First-principles data

optPBE-vdW run on RbTlS5 (Cm, no. 8), Te incorporated on the S sublattice (site 3 of 3), 1/20 substitution (remark: doubtful: it includes the strain energy of another functional's geometry) finished: substitution energy = 0.3 eV